{"formula": "Sc4PdIn3", "sg": "P4/mmm", "xc": "PBEsol", "volume [Å³ per atom]": 21}
{"formula": "ordered Hf0.5Zr0.5Se2", "sg": "No. 7", "xc": "PET-OMAD-S (machine-learned potential)", "volume [Å³ per atom]": 22}